DFT results

r²SCAN gives MgZnO$_2$:Nb (Pmc2₁, No. 26) with Nb substituting for 3.12% of the Zn (6.6×10²⁰ cm⁻³) (ordered alloy, neutral dopants in a periodic supercell, undoped r2SCAN lattice parameters) (remark: not checked against measurements) a mean linear lattice strain if the cell were freed of 0.207 %, a lattice strain along a if the cell were freed of 0.380 %, a lattice strain along b if the cell were freed of 0.465 %, a lattice strain along c if the cell were freed of -0.224 %, a linear lattice strain per dopant density of 3.13 Å³ and a calculated change in the band gap from the dopants' lattice strain alone of -0.012 eV.
r²SCAN predicts that rutile GeO2 (P42/mnm) with Nb on 6.25% of the Ge sites (2.2×10²¹ cm⁻³) (periodic array of neutral dopants, at the undoped r2SCAN lattice) (remark: not checked against measurements) has a mean linear lattice strain if the cell were freed of 0.619 %, a lattice strain along c if the cell were freed of 1.025 %, a lattice strain perpendicular to c if the cell were freed of 0.415 %, a linear lattice strain per dopant density of 2.76 Å³ and a calculated change in the band gap from the dopants' lattice strain alone of -0.285 eV.
r²SCAN gives S-substituted 3C-SiC (F-43m) at a doping level of 1.5×10²¹ atoms/cm³ (3.12% of C lattice positions) (periodic neutral impurities, r2SCAN lattice of the undoped host) (remark: not checked against measurements) a mean linear lattice strain if the cell were freed of 0.468 %, a linear lattice strain per dopant density of 3.09 Å³ and a calculated change in the band gap from the dopants' lattice strain alone of 0.009 eV.
r²SCAN predicts that Be-substituted cubic BN (F-43m) ([Be] = 1.3×10²¹ cm⁻³, 1.56% of B sites) (periodic neutral impurities, r2SCAN lattice of the undoped host) (remark: not checked against measurements) has a mean linear lattice strain if the cell were freed of 0.114 %, a linear lattice strain per dopant density of 0.85 Å³ and a calculated change in the band gap from the dopants' lattice strain alone of -0.004 eV.